DFT results

1. amorphous SiO2 surface carrying 4.1 × 10¹⁴ OH/cm², band of the Si-O stretch of OH bonded to Si (3 modes per cell) at the reacting site before the step O-H* + Si(nPr)(OMe)3 → O-Si(nPr)(OMe)2* + MeOH, 1.5 nm² surface cell: PBEsol (remark: not checked against measurements; one small patch, and a learned potential made the glass; less sure, as it couples to atoms that were held) infrared intensity (per cell, field normal to the surface) 98 km/mol
2. H-terminated Si(110) (apart from the reaction site), band of the Si-H stretch of SiH3 bonded to Si (2 modes per cell) at the reacting site after the step Si2H6(g) → Si2H5* + H* (at two bonded surface atoms (bare Si and bare Ge)), 1.3 nm² surface cell: PBEsol (remark: not checked against measurements; the product may have lower forms; rough, from few k-points) infrared intensity (per cell, summed over both in-plane directions) 120 km/mol